DFT results

monoclinic Rb2SiTe3 in C2/m by r²SCAN+rVV10 => energy offset between the first and second valence bands 0.08 eV
triclinic C18H18N4O6 in P1 by r²SCAN+rVV10 => energy offset between the first and second valence bands 0.51 eV
KTaS5 in P21/c by r2SCAN => energy offset between the first and second valence bands 0.00 eV
MgTiRhAl in F-43m by r2SCAN => energy offset between the first and second valence bands 0.00 eV
orthorhombic Ba3Al2Sb4 in Pnma by r²SCAN+rVV10 => energy offset between the first and second valence bands 0.00 eV
rhombohedral SnS in R3m by r²SCAN+rVV10 => energy offset between the first and second valence bands 2.85 eV
C10H14O3Se in P-1 by r²SCAN+rVV10 => energy offset between the first and second valence bands 0.15 eV
RbPaCl6 in R-3m by r²SCAN+rVV10 => energy offset between the first and second valence bands 0.52 eV
triclinic C16H12N3O4Re in P-1 by r²SCAN+rVV10 => energy offset between the first and second valence bands 0.00 eV
hexagonal Sr3Te2O9 in P6_3/mmc by r2SCAN => energy offset between the first and second valence bands 0.00 eV
Rb3(AsF6)Cl2 in C2/m by r2SCAN => energy offset between the first and second valence bands 0.06 eV
monoclinic Re2OF8 in C2/m by r²SCAN+rVV10 => energy offset between the first and second valence bands 1.78 eV
tetragonal Sr2GeO4 in I4/mmm by r2SCAN => energy offset between the first and second valence bands 0.02 eV
trigonal CaCdSnF6 in P312 by r2SCAN => energy offset between the first and second valence bands 2.59 eV
tetragonal GaSnO2F in P4mm by r2SCAN => energy offset between the first and second valence bands 2.87 eV
C2H5N3OS in P21/c by r²SCAN+rVV10 => energy offset between the first and second valence bands 0.00 eV
trigonal Mg3P2 in P-3m1 by r2SCAN => energy offset between the first and second valence bands 0.42 eV
tetragonal BeZnSn2As4 in I-42m by r2SCAN => energy offset between the first and second valence bands 0.00 eV
Sm3TbO6 in R-3 by r2SCAN => energy offset between the first and second valence bands 0.00 eV
CdHPO3 in R-3 by r2SCAN => energy offset between the first and second valence bands 0.00 eV
orthorhombic BaYAuSe2S in Cmcm by r²SCAN+rVV10 => energy offset between the first and second valence bands 0.15 eV
trigonal LiTlHfCl6 in P-31c by r²SCAN+rVV10 => energy offset between the first and second valence bands 0.58 eV
triclinic C16H15N3O in P-1 by r²SCAN+rVV10 => energy offset between the first and second valence bands 0.12 eV
monoclinic CaVF7 in P2_1/m by r2SCAN => energy offset between the first and second valence bands 0.00 eV